First-principles data

Formula; Symmetry; Case; Functional; Remark; ⁶⁷Zn Fermi contact parameter a [MHz]; ⁶⁷Zn anisotropic hyperfine constant b (A∥ = a + 2b) [MHz]
wurtzite ZnO; P63mc; Si on Zn's site next to a vacancy of Zn, charge +2, spin 1, about Cs symmetry, nucleus: Zn with 4 O at 1.94 to 2.00 Å, 2.0 Å from the atom with the most spin, mean of 2 alike, the lower in isotropic coupling's size of 2 such; DD-PBE0 on HSE06 geometries; the isotropic part lacks core polarization; -9.70; -0.97